DFT results

clean Cu(111), S atom (bonded to 3 O and C) of intact adsorbed MeSO3H, surface concentration Γ = 1.14 nm⁻² / RPBE ΔSCF on r2SCAN+rVV10 geometries (remark: its lab check passed, but had no case like this) / BE(S 2p3/2) relative to the Fermi edge with single-line experimental calibration 168.34 eV
clean Ru(0001), S atom (in CH3S; bonded to C, and to 3 Ru of the surface) of reacted MeSH (split into CH3S (on Ru) and H (on Ru)), surface concentration Γ = 0.99 nm⁻² / r2SCAN ΔSCF on r2SCAN+rVV10 geometries (remark: its lab check passed, but had no case like this; other products may be lower) / BE(S 2p3/2) relative to the Fermi edge with single-line experimental calibration 162.88 eV